Calculations on CsRb2MnO4 (I-42m, No. 121) (pressure: 0.5 GPa) with HSE yield a relative change in volume ΔV/V0 of -1.540 %.
With SCAN, we obtain for CV2 (P-3m1) (-1% biaxial strain in the (11-20) plane) an average vF of 2.400 10⁵ m/s.
With Stillinger-Weber (force field), we obtain for Cd3Zn5S6Se2 (P3m1, No. 156) a volume per atom of 22 A^3/atom.
Calculations on SnC9Si2 (P-4m2, No. 115) (uniaxial strain ∥ [110]: +3.6%, transverse dimensions constant) with r²SCAN (remark: doubtful: the gap is so narrow that the bands may be crossed or inverted) yield a calculated minimum direct energy gap of 0.192 eV.
Calculations on AuCd4 (I4/m) (on the lattice of AuAg4) with r²SCAN yield an average nearest-neighbor distance of 2.892 Å and an average of the 12 shortest interatomic distances from the Cd site of 2.906 Å.
With r²SCAN, we obtain for PbSiGe2 (Pmm2) a volume per atom of 26 A^3/atom.
With GGA-PBEsol, we obtain for Li2AuBi (Cmcm, No. 63) a mass density of 8.581 g/cm3, an average nearest-neighbor distance of 2.802 Å, a lattice constant a of 8.263 Å, a unit cell dimension b of 7.153 Å, a lattice constant c of 5.497 Å and an average of the 15 shortest interatomic distances from the Li site of 3.275 Å.
Calculations on Ba4As2O (I4mm, No. 107) with GGA-PBEsol yield a calculated band-gap energy of 0.6 eV.